Calculated properties

We ran vdW-DF-cx on orthorhombic Ba<sub>2</sub>Br<sub>5</sub>PSr<sub>2</sub> in Immm, orthorhombic (remark: doubtful: it includes the strain energy of another functional's geometry) and found that its energy of mixing from Sr4PBr5 and Ba4PBr5 in the C2/m structure is -17.28 meV/atom.